Calculated properties

lithium thallium zinc selenide (LiTlZnSe2) in C2/m, no. 12 was studied in MACE-MPA-0 (machine-learned potential), where its enthalpy of formation equals -0.76 eV per atom.